Simulation summary

Crystal, Symmetry, System, Theory, Remark, Result
TaCo₂AsO₆, P3̄, -, r2SCAN+U+rVV10, -, mass density 6.44 g/cm³
In₃Pt₂RuLa₃, P6̄2m, -, DFT-LDA, -, mass density 10.33 g/cm³; total density of states (TDOS) at EF 0.83 per eV per atom
Cu₃Na₂KP₂, R3̄m, -, r2SCAN meta-GGA, -, mass density 3.60 g/cm³; energy relative to competing phases -28 meV/atom; cohesive energy Ec 3.12 eV/atom
Pt₂Pd₅Fe₂, Cm, -, r2SCAN meta-GGA, -, mass density 13.09 g/cm³; energy relative to competing phases 6 meV/atom; cohesive energy Ec 4.78 eV/atom; total density of states (TDOS) at EF 0.52 per eV per atom
Zn2P2S6, C2/m, Cl on S's site, the study of a defect in HSE06 (with r2SCAN+rVV10's lattice and size correction), -, HSE06 dopant donor ionization energy EC − ED 1.50 eV; EA − E_VBM of the defect (HSE06) 1.70 eV; HSE06 depth of the defect's deepest level from the nearer band edge 1.50 eV
Mo₆LaLiSe₆S₂, P1, -, QSGW with the vertex, -, fundamental gap from vertex-corrected quasiparticle self-consistent GW 1.34 eV; vertex-corrected QSGW direct band gap 1.56 eV
BiAg₂Ba₇, Cmc2₁, -, r2SCAN+rVV10, -, K0 16 GPa
CuRa₄AsS₃, P3̄m1, -, r2SCAN meta-GGA, -, magnetization M 0.0 μ_B/atom
V₁₂Ni₁₇O₄₈, C2/m, -, r2SCAN+U, the magnetic order is undecided, magnetization M 0.4 μ_B/atom
nickel niobate, Pbcn, -, r2SCAN+U, the magnetic order is undecided, largest atomic magnetic moment 1.70 μ_B; μ0M 0.23 T; energy advantage of parallel spin alignment over the best alternative arrangement 0.0 meV per magnetic atom
Mg₄CaSr₆O₅N₄, R3̄m, -, r2SCAN meta-GGA, -, formation enthalpy -1.9 eV/atom
LaTiO2N, I212121, -, HSE06 hybrid DFT, -, computed direct gap Eg^dir 2.32 eV; computed SOC-corrected band gap 2.28 eV